Simulation summary

Task: estimate the DFT-r2SCAN result for HfPd6Au5 in Cmmm.
Answer: shortest Pd–Au distance 2.77 Å and shortest Hf–Pd distance 2.78 Å

Q: What does DFT-r2SCAN give for Cr2CoSe4 in Fd-3m, No. 227?
A: The shortest Co–Se distance is 2.41 Å and the shortest Cr–Se distance is 2.53 Å.